First-principles data

Compound  Symmetry  System  Theory  Result
alpha-aluminum(III) oxide  -  substitutional C on the O site  r2SCAN meta-GGA  Bader charge of the C atom (defect charge +6) 2.39 e; Bader charge of the C atom (defect charge +5) 1.73 e
zincblende indium monoantimonide  F-43m, no. 216  C in an interstitial position  r2SCAN+rVV10  Bader charge of the C atom (defect charge 0) -1.31 e